* tungsten carbide [P-6m2], randomly distributed Cu_W substitutional defects, W-site fraction 24%, overall site fraction 11.8/100, no phonons, direction-averaged: LDA + Kubo-Greenwood on PBEsol geometries residual resistivity 254 μΩ cm, residual resistivity per defect concentration 22 μΩ cm per % of sites
* nickel monosilicide [Pnma], randomly distributed Cl_Si substitutional defects, Si-site fraction 12%, overall site fraction 6.2/100, no phonons, direction-averaged: r²SCAN + Kubo-Greenwood on PBEsol geometries residual resistivity 146 μΩ cm, residual resistivity per defect concentration 23 μΩ cm per % of sites
* nickel monoaluminide [Pm-3m], random distribution of V on the Al sublattice, defect concentration 11.8 per 100 sites overall, 24% on the Al sublattice, FM starting configuration, frozen lattice, orientationally averaged, 1/ρ = 1/ρ_↑ + 1/ρ_↓: PBEsol + Kubo-Greenwood (remark: spin mixing could raise it) residual resistivity 117 μΩ cm, residual resistivity per defect concentration 9.9 μΩ cm per % of sites
* scandium trialuminide [Pm-3m], randomly distributed B interstitials, mean over directions with stationary atoms, 5.8 defects for every 100 sites of the host lattice: r²SCAN + Kubo-Greenwood on PBEsol geometries (remark: not checked against measurements) residual resistivity 49.3 μΩ cm, residual resistivity per defect concentration 8.5 μΩ cm per % of sites
* aluminum [Fm-3m], randomly distributed Zn_Al substitutional defects, mean over directions with stationary atoms, 25.0 defects for every 100 sites of the host lattice: r²SCAN + Kubo-Greenwood on PBEsol geometries residual resistivity 3.9 μΩ cm, residual resistivity per defect concentration 0.16 μΩ cm per % of sites
* a-Ta$_{45}$Al$_{30}$N$_{25}$, melt-quenched, static structure: PBEsol + Kubo-Greenwood (remark: the same calculation in r2SCAN missed its lab check on glasses; a learned potential made the glass) residual resistivity 218 μΩ cm
* molybdenum [Im-3m], randomly distributed F_Mo substitutional defects, mean over directions with stationary atoms, 6.0 defects for every 100 sites of the host lattice: r²SCAN + Kubo-Greenwood on PBEsol geometries (remark: many defects may have changed form on relaxing) residual resistivity 51.0 μΩ cm, residual resistivity per defect concentration 8.5 μΩ cm per % of sites
* Al2Cu [I4/mcm], Cl randomly substituted for Al, mean over directions with stationary atoms, defect-to-lattice-site ratio 6.2:100, or 9% of the aluminum positions: LDA + Kubo-Greenwood on PBEsol geometries (remark: the lattice partly rebuilt itself on relaxing) residual resistivity 60.7 μΩ cm, residual resistivity per defect concentration 9.8 μΩ cm per % of sites
* tungsten [Im-3m], randomly distributed Mo_W substitutional defects, mean over directions with stationary atoms, 12.0 defects for every 100 sites of the host lattice: LDA + Kubo-Greenwood on PBEsol geometries (remark: the extrapolation to zero broadening is over 20% unsure; may be somewhat high, as the method gives the perfect crystal a resistivity too; spin-orbit coupling, which is left out, would probably raise it) residual resistivity 0.77 μΩ cm, residual resistivity per defect concentration 0.064 μΩ cm per % of sites
* amorphous LaSi2, melt-quenched, atoms at rest: PBEsol + Kubo-Greenwood (remark: the same calculation in r2SCAN missed its lab check on glasses; such Si-rich glasses come out far too low; a learned potential made the glass) residual resistivity 227 μΩ cm
* a-Ti$_{48}$Si$_{12}$N$_{40}$, melt-quenched, static structure: PBEsol + Kubo-Greenwood (remark: the same calculation in r2SCAN missed its lab check on glasses; quenched so fast that a real film may be bonded otherwise; a learned potential made the glass) residual resistivity 244 μΩ cm
* amorphous Ti54Si36C10, melt-quenched, atoms at rest: PBEsol + Kubo-Greenwood (remark: the same calculation in r2SCAN missed its lab check on glasses; some light atoms bonded to each other; a learned potential made the glass) residual resistivity 203 μΩ cm